First-principles data

Within GGA-PBEsol, the neutral V_Sb defect in YCd2SbO6 (R3) (vs. pure elements, 40 atoms/cell) is found to have a formation energy E_f of 13.57 eV.

The neutral V_Au defect (next to 1 Au and 11 Cu) in Au3Cu13 (Amm2) (32-atom supercell, Au-rich conditions) was studied in SevenNet-0 (machine-learned potential), where its formation energy E_f equals 1.05 eV.

Within LAK, the neutral V_Rh defect (4-fold site) in Sc2Rh5AlB2 (P4/mbm) (vs. pure elements, 40 atoms/cell) (remark: doubtful: it includes the strain energy of another functional's geometry) is found to have a formation energy E_f of 2.53 eV.

Within r2SCAN meta-GGA, the neutral V_La defect in La2CuGa4Al3 (P-4m2) (vs. pure elements, 30 atoms/cell) is found to have a formation energy E_f of 3.74 eV.

Within AM05, the neutral V_Au defect (next to 4 O) in AuO (C2/c) (32-atom supercell, O-rich conditions) (remark: doubtful: it includes the strain energy of another functional's geometry) is found to have a formation energy E_f of 1.72 eV.

Within vdW-DF-cx, a neutral Cu-on-Se antisite (4-fold site) in CsCuZrSe3 (Cmcm) (36-atom cell, from the pure elements) (remark: doubtful: it includes the strain energy of another functional's geometry) is found to have a formation energy E_f of 3.82 eV.

The neutral V_Te defect (site 2 of 3) in ordered W0.5Mo0.5S1.25Te0.75 (P3m1) (vs. pure elements, 48 atoms/cell) was studied in rVV10, where its formation energy E_f equals 1.66 eV.

The neutral Mg_Cu defect in Mg3Y2Cu (R-3m) (vs. pure elements, 24 atoms/cell) was studied in SOGGA11, where its formation energy E_f equals 0.05 eV.

The neutral Se_i defect in Sr3SeF3 (R-3) (vs. pure elements, 28 atoms/cell) was studied in SevenNet-0 (machine-learned potential), where its formation energy E_f equals -4.87 eV.

The neutral V_Zr defect in Zr2Nb5C3 (R-3m) (vs. pure elements, 40 atoms/cell) was studied in SG4 (remark: doubtful: it includes the strain energy of another functional's geometry), where its formation energy E_f equals 2.91 eV.

Within HSE06 hybrid DFT, the neutral O_i defect in K2ZnF4 (I4/mmm) (vs. pure elements, 35 atoms/cell) (remark: doubtful: it includes the strain energy of another functional's geometry) is found to have a formation energy E_f of 2.65 eV.

Within GGA-PBEsol, the neutral V_Ir defect in IrGe2 (Fm-3m) (24-atom supercell, Ge-rich conditions) is found to have a formation energy E_f of 1.22 eV.